| formula | case | theory | remark | result |
|---|---|---|---|---|
| film of hexagonal WN(10-10) on cubic BAs(110) | - | r²SCAN+rVV10 | this method failed a lab check: work of separation | work of separation 1.00 J/m^2 |
| Cl as an interstitial at the interface of NiSi2(001) on Si(001) | 1.69×10¹⁴ per cm² | DFT (r2SCAN) | another sort of site lies lower; a lone dopant may differ; an idealized interface; this method failed its lab check | E(impurity at interface) − E(impurity in bulk Si) -1.73 eV; energy to transfer the dopant from the NiSi2 interior to the interface -4.27 eV; partitioning energy (bulk NiSi2 minus bulk Si) 2.54 eV; ΔΦBn (doped − undoped) 0.24 eV |
| film of hexagonal YSi2(10-11) on hexagonal ThNi2(10-11) | - | r²SCAN+rVV10 | - | work of separation 2.81 J/m^2; smallest cross-interface atomic separation 2.27 Å; contact potential difference Φ(film) − Φ(substrate) 0.74 eV |
| GaAs0.6875P0.3125/In0.5625Ga0.4375P on GaAs(001) | - | HSE06+SOC | - | CBO (second layer − the first layer) -0.060 eV; VBO (first layer − the second layer) 0.345 eV; calculated energy gap of the first layer 1.550 eV; calculated energy gap of the second layer 1.835 eV |